DFT results

A Ge_Li center in ferroelectric NbLiO3 (space group No. 161) (using elemental reference phases for the atomic chemical potentials) was studied in HSE06 (remark: not checked against measurements), where its E_form (E_F at midgap) equals -0.03 eV. Sn on Te's site in Mg3CdTe4 (space group P-43m) (an ordered alloy, with the pure elements as reservoirs) was studied in rev-vdW-DF2 with HSE06 band edges (remark: not checked against measurements), where its E_form (E_F at midgap) equals 3.34 eV and its stable charge state q at midgap E_F equals 0.00 e. Within r²SCAN with HSE06 band edges, Bi on Al's site in rhombohedral LaAlO3 (space group R-3c) (with the pure elements as reservoirs) (remark: not checked against measurements) is found to have an E_form (E_F at midgap) of 9.64 eV and a stable charge state q at midgap E_F of 2 e.